Simulation summary

- wurtzite GaN with Gd on 16.7% of the cation sites, (0001) film at +2% biaxial strain, one quasi-random Ga40Gd8N48 cell: r2SCAN+rVV10 mean net Bader charge of Ga 1.63 e, mean net Bader charge of Gd 1.92 e, mean net Bader charge of N -1.68 e
- B-doped wurtzite GaN with B on 16.7% of cation sites, (0001) layer biaxially strained by 0%, one Ga40B8N48 quasirandom cell, no configurational averaging: r2SCAN+rVV10 mean net Bader charge of Ga 1.66 e, mean net Bader charge of B 2.21 e, mean net Bader charge of N -1.75 e
- wurtzite GaN with Li on 4.17% of the cation sites and Si on 8.33% of the cation sites, stress-free, one quasi-random Ga42Si4Li2N48 cell: r2SCAN+rVV10 mean net Bader charge of Ga 1.67 e, mean net Bader charge of Si 3.15 e, mean net Bader charge of Li 0.87 e, mean net Bader charge of N -1.76 e
- h-BN-like GaN with 41.7% Sc substitution on the cation sublattice, layers constrained to be planar, epitaxially strained to the (0001) plane of the wurtzite phase at -2% biaxial strain, single Ga28Sc20N48 SQS: r2SCAN+rVV10 mean net Bader charge of Ga 1.67 e, mean net Bader charge of Sc 1.86 e, mean net Bader charge of N -1.75 e
- Gd-doped wurtzite GaN with Gd on 8.33% of cation sites, (0001) layer biaxially strained by 0%, one Ga44Gd4N48 quasirandom cell, no configurational averaging: r2SCAN+rVV10 mean net Bader charge of Ga 1.65 e, mean net Bader charge of Gd 1.91 e, mean net Bader charge of N -1.67 e
- planar-constrained hexagonal h-GaN doped with Ge on 12.5% of cation sites and charge-balanced by 4.17% cation vacancies, fully relaxed, single Ga40Ge6N48 SQS: r2SCAN+rVV10 mean net Bader charge of Ga 1.71 e, mean net Bader charge of Ge 2.12 e, mean net Bader charge of N -1.69 e
- wurtzite GaN co-doped with Mg (4.17% of cation sites) and Ta (2.08% of cation sites), fully relaxed, single Ga45Mg2TaN48 SQS: r2SCAN+rVV10 mean net Bader charge of Ga 1.66 e, mean net Bader charge of Mg 1.70 e, mean net Bader charge of Ta 2.52 e, mean net Bader charge of N -1.68 e
- wurtzite GaN co-doped with Ca (12.5% of cation sites) and Hf (12.5% of cation sites), fully relaxed, single Ga36Ca6Hf6N48 SQS: r2SCAN+rVV10 mean net Bader charge of Ga 1.64 e, mean net Bader charge of Hf 2.32 e, mean net Bader charge of Ca 1.45 e, mean net Bader charge of N -1.70 e
- planar-constrained hexagonal h-GaN with 25% of the cations replaced by Mg and 12.5% by Ta, fully relaxed, single Ga30Mg12Ta6N48 SQS: r2SCAN+rVV10 mean net Bader charge of Ga 1.69 e, mean net Bader charge of Ta 2.54 e, mean net Bader charge of Mg 1.71 e, mean net Bader charge of N -1.80 e
- In-doped wurtzite GaN with In on 25% of cation sites, fully relaxed, single Ga36In12N48 SQS: r2SCAN+rVV10 mean net Bader charge of Ga 1.66 e, mean net Bader charge of In 1.57 e, mean net Bader charge of N -1.64 e
- Y-doped wurtzite GaN with Y on 8.33% of cation sites, (0001) layer biaxially strained by -3%, one Ga44Y4N48 quasirandom cell, no configurational averaging: r2SCAN+rVV10 mean net Bader charge of Ga 1.66 e, mean net Bader charge of Y 1.98 e, mean net Bader charge of N -1.69 e
- halite-type Ga0.75Sc0.25N with lutetium replacing 8.33% of the host cations, fully relaxed, single Ga32Sc12Lu4N48 SQS: r2SCAN+rVV10 mean net Bader charge of Ga 1.69 e, mean net Bader charge of Sc 1.92 e, mean net Bader charge of Lu 1.97 e, mean net Bader charge of N -1.77 e